- a free-standing (0001) film of 6 cation layers cut from α (corundum, R-3c) Ga2O3, indexed on a 5.0 × 5.0 × 13.4 Å cell, with 2 H2O taken up on each face per 22 Å² cell: one-shot HSE06 on r²SCAN+rVV10 orbitals and geometries (remark: not checked against measurements) energy relative to the bulk β (C2/m) phase and free H2O at 0 K -13.3 meV per cation, energy of the crystal that it was cut from relative to the bulk β (C2/m) phase 72.4 meV per cation